zinc-blende TiC(110) surface, 6.7 Å thick film
functional: DFT (PBEsol)
remark: doubtful: it includes the strain energy of another functional's geometry
surface energy: 2.04 J/m2
experiment: TiC (Fm-3m): mean surface energy = 1.19 J/m² (polycrystal)